DFT results

ωB97M-V without VV10//ωB97X-D3(BJ) run on gaseous BCl2(hmds), name: (bis(trimethylsilyl)amino)dichloroborane (remark: not checked against measurements) finished: mean static electronic polarisability = 25.0 Å³